Crystal  Symmetry  lab value  Functional  Result
SrPt2P  P6_222, no. 180  -  r2SCAN, from the optical spectrum  intraband plasma frequency 2.59 eV
CaCo2PtO6  Cmcm, no. 63  -  r²SCAN  atomic volume 11.9 Å³/atom
GaTeCl  Pnnm, no. 58  -  HSE06  computed energy gap 3.05 eV
Cs3Bi2Cl9  P-3m1  Cs3Bi2Cl9 (Pnma): density 3.848 g/cm³ (298 K)  r2SCAN+rVV10  mass per unit volume 4.08 g/cm^3; energy above the convex hull of competing phases -10 meV atom⁻¹; cohesive energy of the solid 3.17 eV atom⁻¹
NaNbMoO6  P21  -  r2SCANh  atomic volume 12.6 Å³/atom
ordered Na2.5Li0.5Sn  I-42d, no. 122  -  r²SCAN  mass per unit volume 2.87 g/cm^3; energy above the convex hull of competing phases 52 meV atom⁻¹; cohesive energy of the solid 1.90 eV atom⁻¹; density of states at the Fermi energy 0.55 per eV per atom
Mg2PI  R-3m, no. 166  -  r2SCAN+rVV10  mh* along the heaviest direction 3.083 mₑ; vertical energy spacing from the valence band edge to the next band below 0.12 eV; limited density-of-states mass mde for electrons 1.80 mₑ
RbLuO2  R-3m, no. 166  -  r²SCAN  mh* along the heaviest direction 10.97 mₑ; vertical energy spacing from the valence band edge to the next band below 0.00 eV; smallest vertical gap to the next band up among states near the conduction band edge 2.62 eV; minimum splitting between the top two valence bands near the VBM 0.00 eV